DFT results

Ga3SbN4 (Cm, no. 8) by r2SCAN+rVV10 => mean electron mass 0.35 m_e
RbOH (P2_1/m, no. 11), ε_biax = +1.5% in the (010) plane, all other strains zero by r2SCAN => mean electron mass 0.44 m_e